Formula & Space group & Case & Method & Remark & Result \\
\hline
reaction in water from reactants H$_{3}$PO$_{4}$ and Zr(OH)$_{3}$(NH$_{2}$) to products NH$_{3}$ and Zr(OH)$_{3}$(OP(O)(OH)$_{2}$) & - & non-ionized species at 1 mol·L⁻¹ in pure water, solvent not modeled explicitly & r2SCAN-D4/SMD//B3LYP-D4 & checked against only a few measurements & Gibbs energy of reaction at 25 °C -84.9 kJ/mol \\
the gas-phase dissociative electron attachment e⁻ + AlBrI2 → AlBrI⁻ + I & - & - & ωB97M-V//ωB97X-D3(BJ) & not checked against measurements & thermochemical threshold energy at 0 K 0.66 eV \\
Os & P6$_{3}$/mmc, #194 & freestanding 0.47 nm (10-10) film, 4 atomic layers, Os termination top and bottom, bulk-truncated d$_{12}$ = 0.79 Å & RPBE on rescaled r2SCAN geometries & not checked against measurements & excess energy over the bulk crystal (0 K) 1.112 eV/atom; excess energy per nominal surface area (0 K) 2.96 J/m² \\
amorphous In-Ga oxide (In:Ga = 1:1) & - & Ga atom (neighbours O at 1.87, 1.87 and 1.89 Å; H at 1.56 Å; nearest metal Ga at 3.18 Å; 1.56 Å from the defect) at interstitial H (charge -1; as H on metal; nearest metals Ga at 1.6 Å, Ga at 2.5 Å, Ga at 2.5 Å, In at 2.9 Å and Ga at 3.2 Å) & LAK on r2SCAN geometries & such values missed their lab check; a learned potential made the glass; usually not the lowest form at this charge & quadrupole coupling C_Q of ⁷¹Ga -19.8 MHz; field-gradient asymmetry η 0.31 \\